Computed values

ωB97M-V/SMD//B3LYP-D4 with no outer waters gives aqueous [MoO(C5H7O2)(OH)2(H2O)] (distorted octahedral, doublet, ligand bound by 2 carbonyl O; ligand, in any protonation state: acetylacetonate) a Mo spin population of 0.98. LDA on r²SCAN+rVV10 geometries gives an antipolar Pbca HfO$_2$ (211) slab in vacuum (5 cation layers) (3 adsorbed HF per face per 89 Å² surface unit cell, indices based on a 10.0 × 5.2 × 5.0 Å unit cell) (remark: not checked against measurements) an E$_{surf}$ (mean of both faces, relative to the crystal and free HF at 0 K) of 0.3 J/m^2, an E$_{form}$ from bulk monoclinic P21/c and free molecular HF at 0 K of 107.5 meV per cation, an energy of the parent bulk crystal relative to the bulk monoclinic (P21/c) phase of 28.9 meV per cation and a mean HF uptake energy per molecule, relative to the adsorbate-free film (negative if downhill) of -2.358 eV. r²SCAN ΔSCF on r²SCAN+rVV10 geometries predicts that a surface Mo atom (bonded to 2 O and 10 Mo, and to C of the adsorbate; 1.1 Å below the adsorbate-free surface's top heavy atom) beside intact adsorbed CF2 on Mo(110)-(2×1) with 0.5 ML of O in threefold hollow sites (surface concentration Γ = 0.89 nm⁻²) (remark: its lab check passed, but had no case like this) has a Mo 3d5/2 core-level binding energy (CLBE, Fermi-level reference, aligned to one measured peak) of 228.10 eV, a binding energy offset of the molybdenum 3d5/2 photoemission peak from the substrate's own peak of 0.20 eV, a Mo 3d5/2 CLS in the initial-state approximation, relative to the substrate peak of 0.21 eV and a Mo 3d5/2 final-state shift vs. the substrate line of -0.01 eV. DFT (r2SCAN) gives a-InGaZnO (In:Ga:Zn = 10:1:1) with one O atom replaced by F (remark: a learned potential made the glass; not checked against measurements; a lower hop is often missed; one hop doesn't show how mobile it is; the sites that gave a value needn't be typical) a site-to-site σ of the lowest single-hop barrier, F moving in charge state +1 of 0.48 eV. r²SCAN+rVV10//rev-vdW-DF2 predicts that AlCl3 on θ-CuAl2(001), Al-terminated, precovered with hfac at 2.2 nm⁻² (1.83 nm² cell, hfac: hexafluoroacetylacetonate) (remark: the same calculation in rev-vdW-DF2 missed its lab check on clean surfaces; the layer rearranges into a lower form than its reference; the search may have missed a lower arrangement of the layer) has an E$_{ads}$ (negative if bound) of -1.46 eV. G0W0@r²SCAN + r²SCAN relaxation energies gives silver on the magnesium site in normal spinel Al$_2$MgO$_4$ (remark: less sure for a partly filled d or f shell; the host's gap may be too narrow; not converged with the cell's size; not checked against measurements) a (0/−) acceptor level above the valence band of 3.35 eV. LC-ωPBE-D3(BJ)/SMD//B3LYP-D4 gives the aqueous cleavage of the Si-Si bond of SiF2-Si on an edge of a ten-atom cage cut from silicon and capped with H, as on a (100) face (a cluster model of silicon) by acid hydrolysis with H3O⁺ (3 further explicit waters, etchant at 1 mol/L, a second alternative to the lowest path found, direct path with no adduct) (remark: this method missed its lab check; probably too high, as the hydronium must stay beside the bond) a Gibbs energy of activation at 25 °C taken as the largest increase from the reactants or any preceding minimum of 154.6 kJ/mol. PBE0-D3(BJ)//ωB97X-D3(BJ) gives the gas-phase dissociative ionization e⁻ + W(CO)5(PMe3) → W(CO)5 + PMe3⁺ + 2 e⁻ (remark: not checked against measurements) a 0 K thermochemical threshold energy of 9.96 eV. LAK on r²SCAN geometries predicts that a Zn atom (bonded to 4 O; 3.54 Å from the defect) at an O vacancy holding one H (charge -1; as H on metal; the missing O was bonded to 1 In, 1 Ga and 1 Zn; nearest metals Ga at 1.8 Å, Zn at 1.9 Å, Zn at 2.5 Å, In at 2.7 Å and Ga at 3.6 Å) in amorphous 2:1:2 indium-gallium-zinc oxide (remark: such values missed their lab check; a learned potential made the glass; it may ionize in a larger cell; metals trap two of the electrons, and in HSE06 such forms are almost never as stable as charge +1) has a QCC C_Q for Zn-67 of 26.1 MHz. DFT (r2SCAN) predicts that magnesium on the silicon site paired with boron on the carbon site in 4H-SiC (space group P6$_3$mc) (on the quasi-cubic site of C and the quasi-cubic site of Si, net spin 1 μB at charge +2 and 2 μB at charge +1) (remark: it has rearranged away from the named sites; one charge is never the lowest (negative U); the same atoms are lower as another defect; such barriers missed their lab check, and real ones can be far lower) has a Marcus barrier for electron capture in charge state +2 of 0.66 eV and a non-radiative hole-capture barrier by Marcus theory, starting from charge state +1 of 0.30 eV. hybrid DFT (HSE06) predicts that an interstitial lithium atom paired with carbon on the oxygen site in α-quartz SiO$_2$ (minimum-energy configuration at every charge state) (remark: not checked against measurements) has a change in charged-state formation energy at E$_F$ = VBM, q = -1, hydrostatic ΔV/V = -1.5% of 40 meV, a change in charged-state formation energy at E$_F$ = VBM, q = -1, hydrostatic ΔV/V = +1.5% of -36 meV, a strain-induced shift in formation energy under -2% in-plane biaxial strain on (001), q = -1, E$_F$ = E$_{VBM}$ of 102 meV, a strain-induced shift in formation energy under +2% in-plane biaxial strain on (001), q = -1, E$_F$ = E$_{VBM}$ of -98 meV, an E$_{form}$(ε = -1%) − E$_{form}$(ε = 0), uniaxial σ ∥ [100], q = -1, E$_F$ = E$_V$, lowest-energy orientation of 4 meV and an E$_{form}$(ε = +1%) − E$_{form}$(ε = 0), uniaxial σ ∥ [100], q = -1, E$_F$ = E$_V$, lowest-energy orientation of -55 meV. PBE0-D3(BJ)/SMD//B3LYP-D4 gives NH$_3$-mediated hydrolytic cleavage of the Si–Si bond of the silicon model cluster Si(SiH$_3$)$_2$F-SiH$_3$ in water (3 additional explicit H₂O, etchant at 1 mol L⁻¹, associative reaction path) (remark: this method missed its lab check) a Gibbs energy of activation at 25 °C taken as the largest increase from the reactants or any preceding minimum of 48.6 kJ/mol and a base-10 logarithm of the per-bond Eyring rate in s⁻¹ at 25 °C and an etchant concentration of 1 mol L⁻¹ of 4.3.